Computed values

Rh-Au-Cu compound RhAu3Cu4 [C2/m], (100)-oriented surface, 8.0 Å film by N12 (remark: doubtful) => density of states within about 0.2 eV of the Fermi level 0.454 states/eV per atom
Sr-Co-Ga compound SrCo2Ga2, slab model of the (100) surface, about 10 Å thick, with Al for the outermost Ga by GGA-PBEsol => density of states within about 0.2 eV of the Fermi level 0.730 states/eV per atom, spin polarisation near the Fermi level -27.61 %, largest spin moment on one atom 1.159 μB
Ir-Pt compound Ir3Pt [R-3m], (11-20)-oriented surface, 5.5 Å film by r²SCAN => density of states within about 0.2 eV of the Fermi level 1.531 states/eV per atom
Ti-Au-Zn compound TiAu2Zn2 [Cmcm] by vdW-DF-cx => density of states within about 0.2 eV of the Fermi level 0.410 states/eV per atom
Co3Si2 (cobalt silicide) [P-3m1], (10-10)-oriented surface, 9.7 Å film by HISS => density of states within about 0.2 eV of the Fermi level 0.218 states/eV per atom
CuZnTe2 (copper zinc telluride) [P3m1] by GGA-PBEsol => density of states within about 0.2 eV of the Fermi level 0.475 states/eV per atom, mean Fermi velocity 4.869 10⁵ m/s
Ca3IrIn3Ge2 (calcium iridium indium germanide) [P-62m], (10-10)-oriented surface, 19.0 Å film by HSE => density of states within about 0.2 eV of the Fermi level 0.491 states/eV per atom
PtSeTe [P2_1/m] by OFR2 => density of states within about 0.2 eV of the Fermi level 0.329 states/eV per atom
Ta3Mo, (001) film, about 11 Å thick ({332} on the underlying cubic axes), with Hf for the outermost Ta by DFT-LDA => density of states within about 0.2 eV of the Fermi level 1.000 states/eV per atom
Mn3Fe [I4/mmm], (100) surface, 7.0 Å film by GGA-PBEsol (remark: doubtful) => density of states within about 0.2 eV of the Fermi level 1.073 states/eV per atom, spin polarisation near the Fermi level 12.88 %, largest spin moment on one atom 3.440 μB
Ru-Ni compound Ru5Ni3 [P3m1] by HSE => density of states within about 0.2 eV of the Fermi level 0.641 states/eV per atom
CsSmS2 (cesium samarium sulfide) [R-3m], (11-20)-oriented surface, 6.2 Å film by GGA-PBEsol (remark: doubtful: the average over energy may be far from the value at the Fermi level itself, and can even change the other way) => density of states within about 0.2 eV of the Fermi level 2.099 states/eV per atom